Computed values

## thermal ALD of Ru on Ru(0001) from RuCl4, then chd, doses: 10 Pa for 2 s then 100 Pa for 10 s, with 5 s purges, chd: 1,3-cyclohexadiene
a mean-field microkinetic model on optB88-vdW//rev-vdW-DF2 (worse than guessing on published processes) results
remark: this model missed its lab check; unlimited, CVD-like growth from an endless supply of gas
net Ru loading per cycle at T = 300 °C: 1.9 atoms/nm²